Calculated properties

AgPtW (space group P4/nmm), +2.4% (001) biaxial strain by optB88-vdW → volume 16.9 Å³ per atom
SrN$_{6}$ (space group Fddd), at 2.5 GPa by r2SCAN+rVV10 → volume 13.8 Å³ per atom
AgScO$_{2}$ (space group P6$_{3}$/mmc) by r2SCAN → volume 13.9 Å³ per atom
GaMgCr$_{8}$ (space group P-1) by PBEsol → volume 11.9 Å³ per atom